VNbSe₄, nanosheet, constrained to the VNbS₄ lattice; LDA; mean distance to the nearest neighbour 2.461 Å; height between the outermost atoms 3.455 Å; mean distance from the Se site to its 3 nearest neighbours 2.489 Å
CuSnO₂, nanosheet, biaxially strained in plane by +2.25%; r2SCAN (remark: doubtful: the average over energy may be far from the value at the Fermi level itself, and can even change the other way); density of states within about 0.2 eV of the Fermi level 0.242 states/eV per atom